## BaIn4IrRh2 (R-3m, rhombohedral), (10-10) facet, 5.2 Å thin film
PET-OMat-S (machine-learned potential) results
surface energy: 0.80 J/m2

## AgCu2Ni (I4/mmm, tetragonal)
EAM (force field) results
shear modulus (Hill average): 20.64 GPa
Young's modulus (Hill average): 58.39 GPa
elastic constant C11: 123.7 GPa
elastic constant C12: 102.7 GPa
elastic constant C13: 111.7 GPa
elastic constant C33: 124.8 GPa

## Ag2GeHgTe4 (I-4, tetragonal), Tl_Hg, 1 of 4 replaced
hybrid DFT (HSE06) results
remark: doubtful: it includes the strain energy of another functional's geometry
substitution energy: 0.80 eV

## As3GaIn3Sb (Pm, monoclinic)
DFT (r2SCAN) results
remark: doubtful: the gap is so narrow that the bands may be inverted
mean electron effective mass: 0.08 m_e

## InIr2Zr (I4/mmm, tetragonal)
DFT (r2SCAN) results
volume: 17.1 Å³/atom

## Bi3S18SbSi6 (P3, trigonal)
DFT-PBEsol results
formation energy: -0.44 eV/atom

## As4Ga5N (Imm2, orthorhombic)
DFT-PBEsol results
formation energy: -0.24 eV/atom

## La2TiRh4Si3 (C222), As substituting for Si (4-fold site), 1 in 9
SOGGA results
remark: doubtful: it includes the strain energy of another functional's geometry
substitution energy: 0.00 eV

## As3Mg2PSn2 (C2, monoclinic), S_P, 1 of 4 replaced
r2SCAN+SOC results
remark: doubtful: it includes the strain energy of another functional's geometry
substitution energy: -0.23 eV

## Ge2Si6TaTi3 (C222, orthorhombic), neutral V_Si (14-fold site), 24-atom supercell
vdW-DF-cx results
density of states within about 0.4 eV of the Fermi level: 0.452 states/eV per atom

## TaTi3Ru2Rh2Co4Al4 (Fmm2)
DFT-PBEsol results
formation energy: -0.71 eV/atom

## BiO2S3SbSr2 (Cm, monoclinic)
DFT (r2SCAN) results
hole mass (harmonic mean over directions): 0.555 m_e
energy of mixing from Sr2Sb2O2S3 and Sr2Bi2O2S3 in the C2/m structure: -0.072 meV/atom

## As2Rh2Sr (P21/c, monoclinic), (100) facet, 8.4 Å thin film
DFT-PBEsol results
surface energy: 0.92 J/m2

## CrGaMn (Fmm2, orthorhombic)
MACE-MPA-0 (machine-learned potential) results
volume: 12.6 Å³/atom

## AgPt5 (P4/mmm, tetragonal)
hybrid DFT (HSE06) results
density of states within about 0.2 eV of the Fermi level: 1.012 states/eV per atom

## rubidium nickel tribromide (P63/mmc, hexagonal)
DFT-PBEsol results
remark: not the ground state
net magnetic moment: 0.40 μB/atom

## cadmium cyanamide (R-3m, rhombohedral), (11-20) facet, 12.3 Å thin film
r2SCAN+D3(BJ) results
theoretical smallest direct gap: 2.565 eV

## SbSr2 (I4/mmm, tetragonal), (100) facet, 4.9 Å thin film
hybrid DFT (HSE06) results
electron affinity: 2.09 eV

## Ag2AuSn (P4/mmm, tetragonal), Mg_Ag, 1 of 16 replaced
hybrid DFT (HSE06) results
density of states within about 0.4 eV of the Fermi level: 0.248 states/eV per atom

## CdHg3Te4 (R3m, rhombohedral), (11-20) facet, 6.9 Å thin film
PET-OMat-S (machine-learned potential) results
surface energy: 0.14 J/m2

## LaYO3 (P6/mmm), (10-11) surface, 8.1 Å film
HSE12 results
ionization energy: 5.08 eV

## AsMgPt (F-43m, cubic), neutral As_Pt, 48-atom cell, μi = μi(pure element)
PBEsol+SOC results
remark: doubtful: it includes the strain energy of another functional's geometry
formation energy: 0.85 eV

## MnP-type platinum silicide, Nb_Si, 1 of 16 replaced
SOGGA results
density of states within about 0.4 eV of the Fermi level: 0.307 states/eV per atom

## AgLaSeSrTe2 (Cmcm, orthorhombic), neutral V_Se, 36-atom supercell
DSH results
theoretical widest gap near the Fermi level: 1.421 eV
theoretical gap between filled and empty levels: 1.421 eV